When a surface Ga atom (bonded to 4 O; 0.7 Å below the adsorbate-free surface's top heavy atom) beside reacted H2 (split into H (on Ga) and H (on O)) on bare β-Ga2O3 (010) surface (coverage 0.73 × 10¹⁴ cm⁻²) is calculated with r2SCAN ΔSCF on r2SCAN+rVV10 geometries (remark: its lab check passed, but had no case like this; the surface is metastable, as it has a lower form; other products may be lower), the Ga 2p3/2 binding energy shift relative to the substrate peak is 0.94 eV, the Ga 2p3/2 core-level shift excluding final-state screening, relative to the same line of the substrate is 0.94 eV and the final-state component of the Ga 2p3/2 CLS (referenced to the substrate line) is 0.00 eV.